{"formula": "amorphous SiO₂ network averaging 1/6 OH group per Si atom (model stoichiometry Si₃₆O₇₅H₆)", "case": "reaction Si-OH + H2S → Si-SH + H2O of one molecule with one Si-OH bond, attack at Si in 4-fold O coordination, leaving O attached to 1 H and 1 Si with a bond angle of 125°, at one 1.61 Å bond selected for a low-energy TS", "xc": "transition-state theory on r2SCAN+rVV10", "remark": "not checked against measurements; the glass is a bond-switching model; the highest of 2 saddles; no tunnelling or back reaction", "common logarithm of the preexponential factor A in s⁻¹ (T = 25 °C, zero-point contribution included)": 12.8, "common logarithm of the rate constant in s⁻¹ at T = 400 °C, given a molecule neighboring the bond": -0.1, "log₁₀ k_eff (effective rate per bond in s⁻¹, equilibrium with 1 bar gas, 400 °C)": -5.1, "common logarithm of the preexponential factor A in s⁻¹ (T = 400 °C, zero-point contribution included)": 12.3, "common logarithm of the rate constant in s⁻¹ at T = 900 °C, given a molecule neighboring the bond": 5.0, "log₁₀ k_eff (effective rate per bond in s⁻¹, equilibrium with 1 bar gas, 900 °C)": -0.9}
{"formula": "densified vitreous SiO₂", "case": "reaction Si-O + NH3 → Si-NH2 + H-O of one molecule with one Si-O bond, for one representative 1.62 Å Si–O bond, attacked Si coordinated by 4 O, leaving O by 2 Si, Si–O–Si angle 125°", "xc": "transition-state theory on r2SCAN+rVV10", "remark": "not checked against measurements; the glass is a bond-switching model; other bonds change too; includes the molecule's move from another atom, where it may react more easily; a higher saddle may lie on the way; no tunnelling or back reaction", "common logarithm of the preexponential factor A in s⁻¹ (T = 25 °C, zero-point contribution included)": 15.5, "common logarithm of the rate constant in s⁻¹ at T = 400 °C, given a molecule neighboring the bond": 2.6, "common logarithm of the preexponential factor A in s⁻¹ (T = 400 °C, zero-point contribution included)": 14.1, "common logarithm of the rate constant in s⁻¹ at T = 900 °C, given a molecule neighboring the bond": 7.1, "common logarithm of the preexponential factor A in s⁻¹ (T = 900 °C, zero-point contribution included)": 13.7}
{"formula": "vitreous GeSe₂", "case": "reaction Se-Se + H2S → Se-SH + H-Se of one molecule with one Se-Se bond, at one 2.34 Å bond picked for a low transition state and for a low product, with the attacked Se bonded to 1 Se and 1 Ge, and the leaving Se to 1 Se and 1 Ge at an angle of 101° to the bond", "xc": "transition-state theory on r2SCAN+rVV10", "remark": "not checked against measurements; a learned potential made the glass; other bonds change too; a higher saddle may lie on the way; no tunnelling or back reaction", "common logarithm of the preexponential factor A in s⁻¹ (T = 25 °C, zero-point contribution included)": 12.4, "common logarithm of the rate constant in s⁻¹ at T = 400 °C, given a molecule neighboring the bond": 2.9, "common logarithm of the preexponential factor A in s⁻¹ (T = 400 °C, zero-point contribution included)": 11.9, "common logarithm of the rate constant in s⁻¹ at T = 900 °C, given a molecule neighboring the bond": 6.5, "common logarithm of the preexponential factor A in s⁻¹ (T = 900 °C, zero-point contribution included)": 11.7}
{"formula": "a-SiC:H with 42 at.% H (modeled as Si₄₀C₄₄H₆₀)", "case": "reaction Si-H + H2S → Si-SH + H2 of one molecule with one Si-H bond, r(Si–H) = 1.5 Å, one bond selected for low E_TS, attacked Si CN = 1 (H) + 3 (C), leaving H CN = 1 (Si)", "xc": "transition-state theory on r2SCAN+rVV10", "remark": "not checked against measurements; the glass is a bond-switching model; no tunnelling or back reaction", "common logarithm of the preexponential factor A in s⁻¹ (T = 25 °C, zero-point contribution included)": 13.9, "common logarithm of the rate constant in s⁻¹ at T = 400 °C, given a molecule neighboring the bond": 1.8, "log₁₀ k_eff (effective rate per bond in s⁻¹, equilibrium with 1 bar gas, 400 °C)": -5.5, "common logarithm of the preexponential factor A in s⁻¹ (T = 400 °C, zero-point contribution included)": 13.2, "common logarithm of the rate constant in s⁻¹ at T = 900 °C, given a molecule neighboring the bond": 6.5, "log₁₀ k_eff (effective rate per bond in s⁻¹, equilibrium with 1 bar gas, 900 °C)": -0.4}
{"formula": "vitreous La₂Si₂O₇", "case": "reaction Si-O + CH3OH → Si-OCH3 + H-O of one molecule with one Si-O bond, at one 1.63 Å bond picked for a low transition state and for a low product, with the attacked Si bonded to 4 O, and the leaving O to 1 Si and 2 La at angles of 100° and 130° to the bond", "xc": "transition-state theory on r2SCAN+rVV10", "remark": "not checked against measurements; a learned potential made the glass; other bonds change too; the highest of 2 saddles; includes the molecule's move from another atom, where it may react more easily; no tunnelling or back reaction", "common logarithm of the preexponential factor A in s⁻¹ (T = 25 °C, zero-point contribution included)": 14.6, "common logarithm of the preexponential factor A in s⁻¹ (T = 400 °C, zero-point contribution included)": 13.5, "common logarithm of the preexponential factor A in s⁻¹ (T = 900 °C, zero-point contribution included)": 13.2}
{"formula": "vitreous Nb₂O₅", "case": "reaction Nb-O + NH3 → Nb-NH2 + H-O of one molecule with one Nb-O bond, scission of one 1.86 Å bond chosen for its low-energy product, with 5 O around the attacked niobium and 2 Nb subtending 110° at the leaving oxygen", "xc": "transition-state theory on r2SCAN+rVV10", "remark": "not checked against measurements; a learned potential made the glass; other bonds change too; the attacked bond doesn't fully break; no tunnelling or back reaction", "common logarithm of the preexponential factor A in s⁻¹ (T = 25 °C, zero-point contribution included)": 14.7, "common logarithm of the preexponential factor A in s⁻¹ (T = 400 °C, zero-point contribution included)": 13.4, "common logarithm of the preexponential factor A in s⁻¹ (T = 900 °C, zero-point contribution included)": 13.1}
{"formula": "amorphous Al2SiO5", "case": "reaction Al-O + NH3 → Al-NH2 + H-O of one molecule with one Al-O bond, at one 1.72 Å bond picked for a low transition state and for a low product, with the attacked Al bonded to 4 O, and the leaving O to 2 Al at an angle of 169° to the bond", "xc": "transition-state theory on r2SCAN+rVV10", "remark": "not checked against measurements; a learned potential made the glass; other bonds change too; includes the molecule's move from another atom, where it may react more easily; the attacked bond doesn't fully break; no tunnelling or back reaction", "common logarithm of the preexponential factor A in s⁻¹ (T = 25 °C, zero-point contribution included)": 13.9, "common logarithm of the preexponential factor A in s⁻¹ (T = 400 °C, zero-point contribution included)": 13.2, "common logarithm of the preexponential factor A in s⁻¹ (T = 900 °C, zero-point contribution included)": 13.1}
{"formula": "Si₃₀B₈O₇₂ model of borosilicate glass with four B for every 15 Si", "case": "reaction Si-O + NH3 → Si-NH2 + H-O of one molecule with one Si-O bond, for one representative 1.61 Å Si–O bond, attacked Si coordinated by 4 O, leaving O by 2 Si, Si–O–Si angle 148°", "xc": "transition-state theory on r2SCAN+rVV10", "remark": "not checked against measurements; the glass is a bond-switching model; no tunnelling or back reaction", "common logarithm of the preexponential factor A in s⁻¹ (T = 25 °C, zero-point contribution included)": 9.8, "common logarithm of the rate constant in s⁻¹ at T = 400 °C, given a molecule neighboring the bond": -4.4, "log₁₀ k_eff (effective rate per bond in s⁻¹, equilibrium with 1 bar gas, 400 °C)": -6.4, "common logarithm of the preexponential factor A in s⁻¹ (T = 400 °C, zero-point contribution included)": 9.4, "common logarithm of the rate constant in s⁻¹ at T = 900 °C, given a molecule neighboring the bond": 1.2, "log₁₀ k_eff (effective rate per bond in s⁻¹, equilibrium with 1 bar gas, 900 °C)": -1.7}
{"formula": "vitreous GeSe", "case": "reaction Ge-Se + NH3 → Ge-NH2 + H-Se of one molecule with one Ge-Se bond, scission of one 2.51 Å bond chosen for its low-energy product, with 3 Se around the attacked germanium and 2 Ge subtending 101° at the leaving selenium", "xc": "transition-state theory on r2SCAN+rVV10", "remark": "not checked against measurements; a learned potential made the glass; the attacked bond doesn't fully break; no tunnelling or back reaction", "common logarithm of the preexponential factor A in s⁻¹ (T = 900 °C, zero-point contribution included)": 13.7}
{"formula": "vitreous Zr₂Al₂O₇", "case": "reaction Zr-O + NH3 → Zr-NH2 + H-O of one molecule with one Zr-O bond, for one 2.17 Å bond chosen as representative, with 8 O around the Zr under attack and 1 Al plus 2 Zr around the leaving O, at 97° and 112° to the bond", "xc": "transition-state theory on r2SCAN+rVV10", "remark": "not checked against measurements; a learned potential made the glass; other bonds change too; includes the molecule's move from another atom, where it may react more easily; the attacked bond doesn't fully break; no tunnelling or back reaction", "common logarithm of the preexponential factor A in s⁻¹ (T = 25 °C, zero-point contribution included)": 14.2, "common logarithm of the preexponential factor A in s⁻¹ (T = 400 °C, zero-point contribution included)": 13.6, "common logarithm of the preexponential factor A in s⁻¹ (T = 900 °C, zero-point contribution included)": 13.5}
{"formula": "OSG (SiCOH) with one methyl group per Si atom (modeled as Si₂₂C₂₂O₃₃H₆₆)", "case": "reaction Si-CH3 + HBr → Si-Br + CH4 of one molecule with one Si-CH3 bond, bond length 1.84 Å at one typical site, attacked Si: O 1.63, 1.63, 1.63 Å, C 1.84 Å, leaving C neighbours 3 H and 1 Si, angles with the bond 111°, 111°, 111°", "xc": "transition-state theory on r2SCAN+rVV10", "remark": "not checked against measurements; the glass is a bond-switching model; no tunnelling or back reaction", "common logarithm of the preexponential factor A in s⁻¹ (T = 25 °C, zero-point contribution included)": 12.3, "common logarithm of the rate constant in s⁻¹ at T = 400 °C, given a molecule neighboring the bond": -0.1, "log₁₀ k_eff (effective rate per bond in s⁻¹, equilibrium with 1 bar gas, 400 °C)": -6.8, "common logarithm of the preexponential factor A in s⁻¹ (T = 400 °C, zero-point contribution included)": 12.8, "common logarithm of the rate constant in s⁻¹ at T = 900 °C, given a molecule neighboring the bond": 5.6, "log₁₀ k_eff (effective rate per bond in s⁻¹, equilibrium with 1 bar gas, 900 °C)": -1.3}
{"formula": "amorphous SiOCN with 11% H (modelled as Si40O40N18C10H14)", "case": "reaction Si-O + HCl → Si-Cl + H-O of one molecule with one Si-O bond, at one 1.63 Å bond picked for a low transition state and for a low product, with the attacked Si bonded to 4 O, and the leaving O to 2 Si at an angle of 144° to the bond", "xc": "transition-state theory on r2SCAN+rVV10", "remark": "not checked against measurements; the glass is a bond-switching model; no tunnelling or back reaction", "common logarithm of the preexponential factor A in s⁻¹ (T = 900 °C, zero-point contribution included)": 11.3}